{"formula": "dissociation of TiF3⁻ into TiF2⁻ and F in the gas phase", "xc": "ωB97M-V//ωB97X-D3(BJ)", "remark": "not checked against measurements", "0 K dissociation energy [eV]": 6.28}
{"formula": "Co(CO)2(NO)(OH2)⁺ → Co(CO)(NO)(OH2)⁺ + CO (gas phase)", "xc": "ωB97M-V//ωB97X-D3(BJ)", "remark": "not checked against measurements; far from the other functionals; spin-contaminated", "0 K dissociation energy [eV]": 0.88}
{"formula": "CH3CHFCH3⁺ → CH3CHF⁺ + CH3 (gas phase)", "case": "parent molecule: 2-fluoropropane", "xc": "ωB97M-V//ωB97X-D3(BJ)", "remark": "not checked against measurements", "0 K dissociation energy [eV]": 0.89}
{"formula": "gas-phase dissociation nPrSH⁻ (in loosely held pieces) → C2H5 + CH2SH⁻", "case": "parent molecule: 1-propanethiol", "xc": "ωB97M-V//ωB97X-D3(BJ)", "remark": "not checked against measurements; the ion is at best metastable", "0 K dissociation energy [eV]": 2.27}
{"formula": "the gas-phase dissociation Nb(NtBu)(NEt2)2⁻ → Nb(NtBu)(NEt2) + NEt2⁻", "xc": "ωB97M-V//ωB97X-D3(BJ)", "remark": "not checked against measurements; a ground state's spin is unsure", "0 K dissociation energy [eV]": 3.78}
{"formula": "gas-phase dissociation MoCp⁻ → Mo + Cp⁻", "xc": "ωB97M-V//ωB97X-D3(BJ)", "remark": "not checked against measurements", "0 K dissociation energy [eV]": 1.54}
{"formula": "gas-phase dissociation Ir(acac)(CO)2⁻ → Ir(acac)(CO)⁻ + CO", "case": "acac: acetylacetonato", "xc": "ωB97M-V//ωB97X-D3(BJ)", "remark": "not checked against measurements", "0 K dissociation energy [eV]": 1.69}
{"formula": "gas-phase dissociation ZrCl3(OEt)⁺ → ZrCl3 + OEt⁺ (rearranged)", "xc": "ωB97M-V//ωB97X-D3(BJ)", "remark": "not checked against measurements", "0 K dissociation energy [eV]": 0.94}